DFT results

compound, space group, functional, remark, mean electron mass [m_e]
BaBi₂S₄, R3̄m, r²SCAN+rVV10+SOC, -, 0.32
In2Ga2TeSe2S, Cm, rVV10, doubtful: the gap is so narrow that the bands may be inverted, 0.14
RbLi2F3, I4/mmm, GGA-PBEsol, -, 0.56
Na₃LiZn₂Ge₂Se₈, P1, GGA-PBEsol, -, 0.27
Al2P2SeS5, Cm, HSE06+D3(BJ), -, 0.37
BeCd₂O₃, Imm2, GGA-PBEsol, -, 0.14
LaAuSO₂, P2₁, r²SCAN, doubtful, 0.99
MgGa₂PbN₄, I4̄2m, LDA, -, 0.09
Cu₂CaSiSe₄, I4̄2m, optB88-vdW, -, 0.15
HfOHI, R3̄m, LDA, -, 0.76
PbZn₂SeTe₂, Cm, GGA-PBEsol, -, 0.51
Li₆Au₂IBr₃, C2, LDA, -, 0.53
FrAuSe, Cmcm, r²SCAN+D3(BJ)-ATM, -, 0.27
Ag₂CdSnBr₆, R3, GGA-PBEsol, doubtful, 0.55
SrSnS2, P4/mmm, HSE06, -, 0.09
CuInSiTe₄, I4̄, GGA-PBEsol, -, 0.49
HfGeSi₂O₈, Immm, WC, -, 0.35
MgCd₃SeS₃, R3m, r²SCAN+D3(BJ)-ATM, -, 0.18
CaMgHf2O6, Imm2, GGA-PBEsol, -, 0.59
In₂AlP₂As, Cm, mBJ, -, 0.14
BeSiAs₂, Pna2₁, PBEsol+D3(BJ), -, 0.33
AgCaAsS₄, I4̄, mBJ, doubtful, 1.12
Sr3PBr3, Pm-3m, GGA-PBEsol, -, 0.38
MgCdSeTe, R3m, GGA-PBEsol, -, 0.12
Li₄Mg₃ZnAs₄, P4̄3m, PBEsol+D3(BJ), -, 0.36
B3N2P, I-4m2, r²SCAN, -, 0.43
SrPdO₃, Cmcm, r²SCAN, doubtful, 1.34
ZnAl₂SnN₄, I4̄, mBJ, -, 0.28
Pb₃S₂Se, C2/c, r²SCAN, doubtful, 0.17
ZnReO₃, R3̄, r²SCAN, -, 1.31
Rb₂TlCO₃F, P2₁/m, r²SCAN, -, 0.88
Be₄IrGa, F4̄3m, GGA-PBEsol, doubtful: the gap is so narrow that the bands may be inverted, 0.13